CsRbTlBi(010) surface in Imm2, thickness t = 9.4 Å by r2SCAN => CBM depth below vacuum 2.07 eV
ZnHfN2 in R-3m, (11-20) surface, 6.6 Å film by HSE06 => CBM depth below vacuum 2.17 eV
LiLa2SbO6 in P21/c, (010) surface, 11.5 Å film by optPBE-vdW => CBM depth below vacuum 3.44 eV
alpha-titanium(III) chloride, nanosheet, 2-layer slab by r2SCAN+D3(BJ) => CBM depth below vacuum 5.06 eV
K2MgGeSe4, (100)-cut slab, thickness: approx. 12 Å, indexing: ordered cell, substitution: Te for outermost Se by vdW-DF => CBM depth below vacuum 3.88 eV
In2TeMoO8(010) surface in Cmmm, thickness t = 6.9 Å by r2SCAN => CBM depth below vacuum 4.64 eV
Cs2PdTe2 in Immm, (100) surface, 8.1 Å film by HISS => CBM depth below vacuum 2.12 eV
Li4SrBi2(11-20) surface in R-3m, thickness t = 11.9 Å by HSE12+SOC => CBM depth below vacuum 3.03 eV